First-principles data

We ran HSE06 on Al2B3N5 (I-4m2) (-1% (100) biaxial strain) and found that its volume is 7 Å³/atom.